First-principles data

[optB86b-vdW on r²SCAN geometries] hafnium monocarbide (HfC) (Fm3̄m), vacancy-mediated Cu diffusion, substitutional on the C site, paired with V_C (remark: the same calculation in r2SCAN missed its lab check): activation energy for diffusion with a frozen-in vacancy concentration = 3.31 eV